Q: What does optB88-vdW//r2SCAN+rVV10 give for the reaction OctSH → C8H17S* + H* (by C-H scission; OctSH = 1-octanethiol) on bare Ru(0001) (1.57 nm² cell) (remark: not checked against measurements)?
A: The reaction energy from the separated reactants to the adsorbed products, with the surface annealed is -2.24 eV.

Q: What does r2SCAN ΔSCF on r2SCAN+rVV10 geometries give for a C atom (in C7H8OSi; bonded to 2 C and Si) of the adsorbed product of the step O-H* + O-SiPh(OMe)2* → (O)2SiPh(OMe)* + MeOH (earlier: SiPh(OMe)3 binds at O-H and loses OMe as MeOH) on amorphous SiO2 surface at a coverage of 4.1 OH per nm² (θ = 0.69 nm⁻²) (remark: its lab check passed, but had no case like this; one small patch, and a learned potential made the glass; the surface is metastable, as it has a lower form; the product may have lower forms)?
A: The BE(C 1s) relative to E_vac of the surface prior to adsorption (single-line experimental calibration) is 289.94 eV.

Q: What does LDA on r2SCAN+rVV10 geometries give for an unsupported GaN(110) film (NaCl structure, Fm-3m, 12 cation layers) (unpassivated) (remark: not checked against measurements)?
A: The energy of the crystal that it was cut from relative to the bulk wurtzite (P63mc) phase is 872.5 meV per cation.

Q: What does PBEsol + Boltzmann transport give for hexagonal rhodium monoboride (remark: the same calculation in r2SCAN missed its lab check)?
A: The phonon-limited electrical resistivity along a at 295 K is 8.61 μΩ-cm, the ρ_c(295 K), phonon-limited is 5.55 μΩ-cm and the phonon-limited electrical resistivity at 295 K, averaged over directions is 7.28 μΩ-cm.